Calculated properties

* triclinic C16H22CuN4O10 (P-1): r²SCAN+rVV10 N 2p electron count per atom (filled states) 3.9, mean energy of the filled nitrogen 2p states measured from the valence band edge -6.25 eV, H 1s electron count per atom (filled states) 0.6, mean energy of the filled hydrogen 1s states measured from the valence band edge -6.67 eV, Cu 3d electron count per atom (filled states) 9.2, mean energy of the filled copper 3d states measured from the valence band edge -1.80 eV
* triclinic C4H10N14O3 (P-1): r²SCAN+rVV10 N 2p electron count per atom (filled states) 3.2, mean energy of the filled nitrogen 2p states measured from the valence band edge -5.16 eV
* triclinic VTe4At (P-1): r²SCAN+rVV10 V 3d electron count per atom (filled states) 3.9, mean energy of the filled vanadium 3d states measured from the valence band edge -1.73 eV, Te 5s electron count per atom (filled states) 1.9, mean energy of the filled tellurium 5s states measured from the valence band edge -11.19 eV, Te 5p electron count per atom (filled states) 4.1, mean energy of the filled tellurium 5p states measured from the valence band edge -2.97 eV
* tetragonal Mg2SiSe4 (I-42m): r²SCAN+rVV10 Si 3p electron count per atom (filled states) 2.3, Se 4p electron count per atom (filled states) 4.9, mean energy of the filled selenium 4p states measured from the valence band edge -1.81 eV
* PdIrSbO6 (P-31c): DFT (r2SCAN) Pd 4d electron count per atom (filled states) 8.3, normalized first moment of the occupied Pd 4d projected density of states about EF -2.83 eV, Ir 5d electron count per atom (filled states) 6.5, normalized first moment of the occupied Ir 5d projected density of states about EF -4.14 eV, Sb 5s electron count per atom (filled states) 0.8, normalized first moment of the occupied Sb 5s projected density of states about EF -8.89 eV
* rhombohedral K3Li3MgI8 (R-3m): r²SCAN+rVV10 K 3p electron count per atom (filled states) 6.0, mean energy of the filled potassium 3p states measured from the valence band edge -12.71 eV, I 5p electron count per atom (filled states) 5.7, mean energy of the filled iodine 5p states measured from the valence band edge -1.11 eV
* monoclinic Sr2MgSn2 (C2/m): DFT (r2SCAN) Sn 5s electron count per atom (filled states) 1.7, normalized first moment of the occupied Sn 5s projected density of states about EF -7.48 eV, Sn 5p electron count per atom (filled states) 4.0, normalized first moment of the occupied Sn 5p projected density of states about EF -2.08 eV
* hexagonal La3ScSb5 (P63/mcm): r²SCAN+rVV10 La 5d electron count per atom (filled states) 2.1, La 4f electron count per atom (filled states) 0.2, normalized first moment of the occupied La 4f projected density of states about EF -1.23 eV, Sc 3d electron count per atom (filled states) 1.9, normalized first moment of the occupied Sc 3d projected density of states about EF -1.86 eV, Sb 5s electron count per atom (filled states) 1.6
* cubic Ra2LuIrO6 (Fm-3m): DFT (r2SCAN) O 2p electron count per atom (filled states) 5.1, normalized first moment of the occupied O 2p projected density of states about EF -3.52 eV
* monoclinic K2CeUN4 (P2/m): DFT (r2SCAN) K 3p electron count per atom (filled states) 6.0, mean energy of the filled potassium 3p states measured from the valence band edge -14.17 eV, Ce 5d electron count per atom (filled states) 1.7, mean energy of the filled cerium 5d states measured from the valence band edge -2.25 eV, Ce 4f electron count per atom (filled states) 1.0, mean energy of the filled cerium 4f states measured from the valence band edge -0.94 eV
* orthorhombic MnCo4Al3 (Pmmm): DFT (r2SCAN) Mn 3d electron count per atom (filled states) 5.7, normalized first moment of the occupied Mn 3d projected density of states about EF -2.38 eV, Co 3d electron count per atom (filled states) 8.0, normalized first moment of the occupied Co 3d projected density of states about EF -1.84 eV, Al 3p electron count per atom (filled states) 2.4, normalized first moment of the occupied Al 3p projected density of states about EF -4.08 eV
* monoclinic RbZnInBr4 (P21/m): r²SCAN+rVV10 In 5p electron count per atom (filled states) 0.8, Br 4p electron count per atom (filled states) 5.6, mean energy of the filled bromine 4p states measured from the valence band edge -1.92 eV
* monoclinic Rb2BaHgCl6 (P21/c): r²SCAN+rVV10 Rb 4p electron count per atom (filled states) 6.0, mean energy of the filled rubidium 4p states measured from the valence band edge -8.62 eV, Ba 5p electron count per atom (filled states) 6.0, mean energy of the filled barium 5p states measured from the valence band edge -10.63 eV, Hg 5d electron count per atom (filled states) 10, mean energy of the filled mercury 5d states measured from the valence band edge -4.81 eV
* hexagonal ScNi2Ge (P63/mmc): DFT (r2SCAN) Sc 3d electron count per atom (filled states) 1.9, normalized first moment of the occupied Sc 3d projected density of states about EF -2.17 eV, Ni 3d electron count per atom (filled states) 8.9, normalized first moment of the occupied Ni 3d projected density of states about EF -2.01 eV, Ge 4s electron count per atom (filled states) 1.4, normalized first moment of the occupied Ge 4s projected density of states about EF -9.50 eV
* monoclinic C6H6BrN5 (P21): r²SCAN+rVV10 Br 4p electron count per atom (filled states) 5.7, mean energy of the filled bromine 4p states measured from the valence band edge -0.41 eV
* monoclinic C14H18O3 (P21): r²SCAN+rVV10 C 2p electron count per atom (filled states) 2.8, mean energy of the filled carbon 2p states measured from the valence band edge -5.27 eV, H 1s electron count per atom (filled states) 0.7, mean energy of the filled hydrogen 1s states measured from the valence band edge -5.49 eV, O 2p electron count per atom (filled states) 4.3, mean energy of the filled oxygen 2p states measured from the valence band edge -4.49 eV
* monoclinic MgGeSiO5 (C2/c): DFT (r2SCAN) O 2p electron count per atom (filled states) 5.2, mean energy of the filled oxygen 2p states measured from the valence band edge -2.89 eV
* orthorhombic PdCu5Ga2 (Pbam): DFT (r2SCAN) Pd 4d electron count per atom (filled states) 9.4, normalized first moment of the occupied Pd 4d projected density of states about EF -3.70 eV, Cu 3d electron count per atom (filled states) 9.7, normalized first moment of the occupied Cu 3d projected density of states about EF -3.31 eV, Ga 4s electron count per atom (filled states) 1.3, normalized first moment of the occupied Ga 4s projected density of states about EF -7.17 eV
* orthorhombic Cu3Te2S (Cmcm): DFT (r2SCAN) Cu 3d electron count per atom (filled states) 9.7, normalized first moment of the occupied Cu 3d projected density of states about EF -2.48 eV, Te 5s electron count per atom (filled states) 1.8, normalized first moment of the occupied Te 5s projected density of states about EF -11.75 eV, Te 5p electron count per atom (filled states) 4.4, normalized first moment of the occupied Te 5p projected density of states about EF -3.38 eV
* tetragonal TiTaIrPt (I-4m2): DFT (r2SCAN) Pt 5d electron count per atom (filled states) 8.8, normalized first moment of the occupied Pt 5d projected density of states about EF -4.39 eV
* LaFe6Ga6 (Immm): DFT (r2SCAN) La 5d electron count per atom (filled states) 2.7, normalized first moment of the occupied La 5d projected density of states about EF -2.71 eV, La 4f electron count per atom (filled states) 0.2, normalized first moment of the occupied La 4f projected density of states about EF -1.74 eV, Fe 3d electron count per atom (filled states) 6.7, normalized first moment of the occupied Fe 3d projected density of states about EF -2.46 eV
* trigonal RbAl(SO4)2 (P-3m1): DFT (r2SCAN) Rb 4p electron count per atom (filled states) 6.0, mean energy of the filled rubidium 4p states measured from the valence band edge -7.95 eV, Al 3p electron count per atom (filled states) 0.8, mean energy of the filled aluminum 3p states measured from the valence band edge -7.46 eV, S 3p electron count per atom (filled states) 1.2, mean energy of the filled sulfur 3p states measured from the valence band edge -6.47 eV
* Zr4Zn2N (Fd-3m): DFT (r2SCAN) Zr 4d electron count per atom (filled states) 3.2, normalized first moment of the occupied Zr 4d projected density of states about EF -1.86 eV, Zn 3d electron count per atom (filled states) 9.9, normalized first moment of the occupied Zn 3d projected density of states about EF -7.41 eV, N 2p electron count per atom (filled states) 4.1, normalized first moment of the occupied N 2p projected density of states about EF -4.46 eV
* monoclinic C8H9NO2 (P21/c): r²SCAN+rVV10 C 2p electron count per atom (filled states) 2.8, mean energy of the filled carbon 2p states measured from the valence band edge -5.13 eV, H 1s electron count per atom (filled states) 0.6, mean energy of the filled hydrogen 1s states measured from the valence band edge -6.07 eV, O 2p electron count per atom (filled states) 4.6, mean energy of the filled oxygen 2p states measured from the valence band edge -5.31 eV